Computed values

With transition-state theory on optB88-vdW//r2SCAN+rVV10, we obtain for the reaction O-H* + Hf(OtBu)4 → O-Hf(OtBu)3* + tBuOH (Hf(OtBu)4 = tetrakis(tert-butoxo)hafnium) on TiN(111) capped by 1 ML O in the next-layer N positions, with one in three O bearing H (10 Pa gas pressure, 1.62 nm² cell) (remark: r2SCAN+rVV10 missed its lab check on sticking probabilities; a lower, reacted state exists; no saddle was found) a log10 of the reaction probability per collision (250 °C) of 0.0.